r2SCAN+rVV10 gives an unsupported 5-cation-layer (111) slab cleaved from ferroelectric o-HfO2 (Pca21) (polar axis c, at +3% biaxial strain, with 1 × (OH⁻ added on the positive face and H⁺ added on the negative face) per 48 Å² cell) (remark: not checked against measurements) a mean bond length of O bound to 2 cations (at the polarization's positive face) of 2.02 Å, a mean Bader charge of O bound to 2 cations (at the polarization's positive face) of -1.30 e, a mean bond length of O bound to 3 cations (at the polarization's positive face) of 2.15 Å, a mean Bader charge of O bound to 3 cations (at the polarization's positive face) of -1.33 e, a mean bond length of O bound to 4 cations (at the polarization's positive face) of 2.18 Å and a mean Bader charge of O bound to 4 cations (at the polarization's positive face) of -1.34 e.
r2SCAN+rVV10 gives a freestanding Hf0.5Zr0.5O2 membrane with (001) faces and 2 cation layers, derived from the antipolar orthorhombic Pbca polymorph (indexed on a 10.0 × 5.2 × 5.1 Å cell, Hf and Zr in alternate planes, bare) (remark: not checked against measurements; the film left that phase as it relaxed, and what it became depends on the search) a mean bond length of O bound to 2 cations (at the face with the higher vacuum level) of 1.96 Å, a mean Bader charge of O bound to 2 cations (at the face with the higher vacuum level) of -1.22 e, a mean bond length of O bound to 3 cations (at the face with the higher vacuum level) of 2.12 Å, a mean Bader charge of O bound to 3 cations (at the face with the higher vacuum level) of -1.34 e, a mean bond length of O bound to 4 cations (at the face with the higher vacuum level) of 2.25 Å and a mean Bader charge of O bound to 4 cations (at the face with the higher vacuum level) of -1.37 e.
r2SCAN+rVV10 gives an isolated slab with 6 metal-atom layers built from bulk P42/nmc ZrO2 in the (110) orientation (indexed on a 3.6 × 3.6 × 5.2 Å cell, bare) (remark: not checked against measurements; it may have no barrier to the lower form; only metastable) a mean bond length of O bound to 2 cations (at the surface) of 2.05 Å, a mean Bader charge of O bound to 2 cations (at the surface) of -1.27 e, a mean bond length of O bound to 4 cations (at the surface) of 2.26 Å and a mean Bader charge of O bound to 4 cations (at the surface) of -1.35 e.